At the PBEsol (partly with r²SCAN force constants) + T-matrix and Boltzmann transport level, substitutional copper on the silicon site in 4H-CSi (4H phase, Si h-site, charge q = 0, 3 unpaired spins, defect density 1e20 cm⁻³, isotropic average) (remark: the same calculation in r2SCAN missed its lab check; leaves out scattering by the defect's spin or reorientation; from a small supercell, whose images affect the defect strongly) shows a lattice contribution to thermal conductivity at 300 K including boundary scattering with Lb = 20 nm of 24.3 W/m-K, a lattice contribution to thermal conductivity at 300 K including boundary scattering with Lb = 100 nm of 50.9 W/m-K and a lattice contribution to thermal conductivity at 300 K including boundary scattering with Lb = 1000 nm of 90.2 W/m-K.